First-principles data

Q: What does r²SCAN+D3(BJ) give for hexagonal PtS2 (platinum disulfide) (space group P63mc, #186)?
A: The density ρ is 7.494 g/cc, the mean nearest-neighbour (NN) spacing is 2.385 Å, the lattice parameter a is 3.537 Å, the lattice parameter c is 10.60 Å and the average distance from the Pt site to its 6 nearest neighbors is 2.385 Å.
When PtS2 (P-3m1) is measured, the density is 7.66 g/cm³ (298 K).